Calculated properties

Task: estimate the r²SCAN result for Ga₂Ca₃ (#15).
Answer: real dielectric function ε_1(633 nm) -8.3 and imaginary part of the dielectric constant at a wavelength of 633 nm 14

Q: What does r²SCAN give for In₆AuGe₂ (#189)?
A: The real dielectric function ε_1(633 nm) is -30 and the imaginary part of the dielectric constant at a wavelength of 633 nm is 31.

Task: estimate the r2SCAN+rVV10 result for Sn5Sb4Se (I4/mmm).
Answer: real dielectric function ε_1(633 nm) -28 and imaginary part of the dielectric constant at a wavelength of 633 nm 29

Task: estimate the r²SCAN result for Zn₂Au₅Sr₅ (#12).
Answer: real dielectric function ε_1(633 nm) -6.1 and imaginary part of the dielectric constant at a wavelength of 633 nm 8.7

Q: What does r²SCAN give for CoFeS4 (P2/m)?
A: The real dielectric function ε_1(633 nm) is 13 and the imaginary part of the dielectric constant at a wavelength of 633 nm is 9.5.

Q: What does r²SCAN give for Zn₅Au₅Pd₂ (#12)?
A: The real dielectric function ε_1(633 nm) is -12 and the imaginary part of the dielectric constant at a wavelength of 633 nm is 7.6.

Task: estimate the r²SCAN result for Au₆AgCa₃Ge₄ (#44).
Answer: real dielectric function ε_1(633 nm) -1.6 and imaginary part of the dielectric constant at a wavelength of 633 nm 21

Task: estimate the r²SCAN result for PdIr₅V₂ (#38).
Answer: real dielectric function ε_1(633 nm) 12 and imaginary part of the dielectric constant at a wavelength of 633 nm 54

Q: What does r²SCAN give for Ti2CoCu (P4/mmm)?
A: The real dielectric function ε_1(633 nm) is 5.4 and the imaginary part of the dielectric constant at a wavelength of 633 nm is 15.

Task: estimate the r²SCAN result for Cu₆ZrSc (#25).
Answer: real dielectric function ε_1(633 nm) 0.51 and imaginary part of the dielectric constant at a wavelength of 633 nm 13

Task: estimate the r²SCAN result for ordered Sr₀.₅Ca₀.₅B₆ (#225).
Answer: real dielectric function ε_1(633 nm) 10 and imaginary part of the dielectric constant at a wavelength of 633 nm 0.14

Q: What does r²SCAN give for PdRhCaP₂ (#119)?
A: The real dielectric function ε_1(633 nm) is -2.0 and the imaginary part of the dielectric constant at a wavelength of 633 nm is 15.

Q: What does r²SCAN give for ZnPtCoHf (#216)?
A: The real dielectric function ε_1(633 nm) is 4.5 and the imaginary part of the dielectric constant at a wavelength of 633 nm is 18.

Q: What does r²SCAN give for ordered Sr₀.₅Ca₀.₅CuGe (#164)?
A: The real dielectric function ε_1(633 nm) is -4.6 and the imaginary part of the dielectric constant at a wavelength of 633 nm is 16.

Q: What does r²SCAN give for Mg₃SrBa₂ (#123)?
A: The real dielectric function ε_1(633 nm) is -2.8 and the imaginary part of the dielectric constant at a wavelength of 633 nm is 12.

Task: estimate the r²SCAN result for HfTi2Ru (Immm).
Answer: real dielectric function ε_1(633 nm) 4.1 and imaginary part of the dielectric constant at a wavelength of 633 nm 28

Task: estimate the r²SCAN result for GaRuCo₂C (#123).
Answer: real dielectric function ε_1(633 nm) 1.7 and imaginary part of the dielectric constant at a wavelength of 633 nm 24

Task: estimate the r²SCAN result for Zn₂NiSc₃ (#123).
Answer: real dielectric function ε_1(633 nm) 2.6 and imaginary part of the dielectric constant at a wavelength of 633 nm 11

Task: estimate the r²SCAN result for Ag₂Mg₉Ba (#141).
Answer: real dielectric function ε_1(633 nm) -16 and imaginary part of the dielectric constant at a wavelength of 633 nm 19

Task: estimate the r²SCAN result for Mo₂Nb₃ (#139).
Answer: real dielectric function ε_1(633 nm) -3.3 and imaginary part of the dielectric constant at a wavelength of 633 nm 28

Task: estimate the r²SCAN result for Pd₃Ca₃Ge (#63).
Answer: real dielectric function ε_1(633 nm) -6.2 and imaginary part of the dielectric constant at a wavelength of 633 nm 9.4

Q: What does r²SCAN give for ZnPdNiMg (#119)?
A: The real dielectric function ε_1(633 nm) is -6.4 and the imaginary part of the dielectric constant at a wavelength of 633 nm is 14.

Q: What does r²SCAN give for Cr₃MoV₄ (#47)?
A: The real dielectric function ε_1(633 nm) is 11 and the imaginary part of the dielectric constant at a wavelength of 633 nm is 29.

Q: What does r²SCAN give for LaRhIn (C2/m)?
A: The real dielectric function ε_1(633 nm) is 1.5 and the imaginary part of the dielectric constant at a wavelength of 633 nm is 21.

Task: estimate the r²SCAN result for RhNi₂MgN (#123).
Answer: real dielectric function ε_1(633 nm) -1.1 and imaginary part of the dielectric constant at a wavelength of 633 nm 13

Q: What does r²SCAN give for ZrRh3Ge2 (P63/mmc)?
A: The real dielectric function ε_1(633 nm) is 6.3 and the imaginary part of the dielectric constant at a wavelength of 633 nm is 15.

Q: What does r²SCAN give for Ga₂Mg₃Sr₄ (#12)?
A: The real dielectric function ε_1(633 nm) is -8.0 and the imaginary part of the dielectric constant at a wavelength of 633 nm is 12.

Task: estimate the r²SCAN result for Al₂AuPd₃ (#11).
Answer: real dielectric function ε_1(633 nm) -9.5 and imaginary part of the dielectric constant at a wavelength of 633 nm 13

Task: estimate the r2SCAN+rVV10 result for Th₅PSe₄ (#139).
Answer: real dielectric function ε_1(633 nm) -7.9 and imaginary part of the dielectric constant at a wavelength of 633 nm 5.2

Task: estimate the r²SCAN result for CuZr₂As (#38).
Answer: real dielectric function ε_1(633 nm) 9.1 and imaginary part of the dielectric constant at a wavelength of 633 nm 15

Q: What does r²SCAN give for Au₆NiMg₅ (#71)?
A: The real dielectric function ε_1(633 nm) is -22 and the imaginary part of the dielectric constant at a wavelength of 633 nm is 21.

Task: estimate the r²SCAN result for IrVB₃ (#63).
Answer: real dielectric function ε_1(633 nm) 4.6 and imaginary part of the dielectric constant at a wavelength of 633 nm 24